Calculated properties

Compound; Theory; Remark; Result
Fm-3m LiCl(100) on Pm-3m K3AuO(110), fit 2; r²SCAN+rVV10; -; "work of separation 0.398 J/m²; shortest distance across 1.75 Å; interface dipole 1.27 eV"
monoclinic Ga2O3(100) deposited on tetragonal AlGaAs2(100) [zincblende (110)]; r²SCAN+rVV10; -; "work of separation 0.697 J/m²; shortest distance across 1.85 Å; interface dipole -0.556 eV"
cubic TiN(100) deposited on cubic NbRh3(100); r²SCAN+rVV10; -; "work of separation 2.70 J/m²; shortest distance across 2.25 Å; contact potential -1.81 eV"
tetragonal In(101) deposited on cubic ThO2(111); r²SCAN+rVV10; this method failed a lab check: work of separation; work of separation 0.567 J/m²
Fm-3m Rb2SnCl6(110) on Pm-3m BaSnO3(110); r²SCAN+rVV10; -; "work of separation 0.735 J/m²; shortest distance across 1.99 Å; interface dipole -0.421 eV"
cubic Al(100) deposited on orthorhombic SrSnO3(010); r²SCAN+rVV10; this method failed a lab check: work of separation; work of separation 2.38 J/m²
hexagonal TiB2(0001) deposited on hexagonal GaN(10-10); r²SCAN+rVV10; this method failed a lab check: work of separation; work of separation 3.43 J/m²
trigonal MgO2H2(0001) deposited on hexagonal BeO(0001)A; r²SCAN+rVV10; -; "work of separation 0.664 J/m²; shortest distance across 1.83 Å; interface dipole -1.51 eV"
Fm-3m NaCl(100) on Cmcm MgTi2O5(001); r²SCAN+rVV10; -; "work of separation 0.393 J/m²; shortest distance across 2.37 Å; interface dipole 0.120 eV"
tetragonal MgF2(100) deposited on orthorhombic GeSe(100); r²SCAN+rVV10; -; "work of separation 0.213 J/m²; shortest distance across 2.94 Å; interface dipole 0.0352 eV"
hexagonal CdS(11-20) deposited on orthorhombic ScAlN2(110) [wurtzite (10-10)]; r²SCAN+rVV10; -; "work of separation 1.10 J/m²; shortest distance across 2.17 Å; interface dipole 1.50 eV"
rhombohedral GeSb2Te4(0001) deposited on orthorhombic PdP2O6(210); r²SCAN+rVV10; -; "work of separation 0.718 J/m²; shortest distance across 2.66 Å; interface dipole -2.39 eV"
cubic BaZrO3(100) deposited on tetragonal Ba2ZrO4(001); r²SCAN+rVV10; -; "work of separation 2.77 J/m²; shortest distance across 2.10 Å; interface dipole 1.55 eV"
trigonal BaSb2O6(11-20) deposited on tetragonal Ba2ZrO4(001); r²SCAN+rVV10; -; "work of separation 1.04 J/m²; shortest distance across 1.96 Å; interface dipole 2.42 eV"
Fm-3m Cu(100) on R-3 CaSnF6(01-12), fit 3; r²SCAN+rVV10; this method failed a lab check: work of separation; work of separation 0.392 J/m²
Fm-3m NaCl(100) on Fm-3m Na2S(111); r²SCAN+rVV10; -; "work of separation 0.335 J/m²; shortest distance across 2.69 Å; interface dipole 0.356 eV"
P4/nmm LaOCl(001) on P63mc CdS(10-10); r²SCAN+rVV10; -; "work of separation 0.332 J/m²; shortest distance across 3.30 Å; interface dipole -0.0138 eV"
orthorhombic Ba2ZnAs2(110) deposited on orthorhombic BaCO3(001); r²SCAN+rVV10; -; "work of separation 0.683 J/m²; shortest distance across 2.69 Å; interface dipole 1.48 eV"
cubic YZn(111) deposited on cubic SrS(100); r²SCAN+rVV10; this method failed a lab check: work of separation; work of separation 1.03 J/m²
P63mc AlN(11-20) on Pnnm FeAs2(010), fit 3; r²SCAN+rVV10; -; "work of separation 1.30 J/m²; shortest distance across 1.88 Å; interface dipole -0.950 eV"
tetragonal In(110) deposited on hexagonal GaN(11-20), lattice match 2; r²SCAN+rVV10; this method failed a lab check: work of separation; work of separation 1.31 J/m²
hexagonal NiAs(10-10) deposited on hexagonal AlN(11-20); r²SCAN+rVV10; this method failed a lab check: work of separation; work of separation 0.988 J/m²
R-3c Al2O3(01-12) on Ia-3 Sc2O3(100); r²SCAN+rVV10; -; "work of separation 1.57 J/m²; shortest distance across 1.76 Å; interface dipole 0.657 eV"
cubic Li2O(111) deposited on tetragonal Bi2O2Se(112); r²SCAN+rVV10; -; "work of separation 0.854 J/m²; shortest distance across 1.81 Å; interface dipole -1.17 eV"
orthorhombic NiSb2(010) deposited on cubic K2Te(111), lattice match 2; r²SCAN+rVV10; this method failed a lab check: work of separation; work of separation 0.460 J/m²
cubic PbSe(100) deposited on cubic KMnF3(100); r²SCAN+rVV10; -; "work of separation 0.831 J/m²; shortest distance across 2.63 Å; interface dipole -0.0957 eV"
cubic ZnTe(110) deposited on cubic AlSb(110); r²SCAN+rVV10; -; "work of separation 1.18 J/m²; shortest distance across 2.60 Å; interface dipole -0.0709 eV"
orthorhombic MoO3(100) deposited on orthorhombic La2TiO5(100), lattice match 2; r²SCAN+rVV10; -; "work of separation 1.38 J/m²; shortest distance across 1.76 Å; interface dipole 3.02 eV"
cubic AlSb(111)B deposited on rhombohedral ZnGeO3(0001); r²SCAN+rVV10; -; "work of separation 1.49 J/m²; shortest distance across 1.80 Å; interface dipole 0.778 eV"
cubic AlSb(110) deposited on monoclinic Y2Si2O7(110); r²SCAN+rVV10; -; "work of separation 0.700 J/m²; shortest distance across 1.84 Å; interface dipole 1.30 eV"
HfC(001)/Ru(0001) interface; r²SCAN+rVV10; -; "work of separation 3.48 J/m²; work of adhesion (at most twice the metal's surface energy) 3.48 J/m²; contact angle 85.8 degrees; spacing 2.10 Å"
Fm-3m Al(111) on R-3c InF3(0001); r²SCAN+rVV10; this method failed a lab check: work of separation; work of separation 1.00 J/m²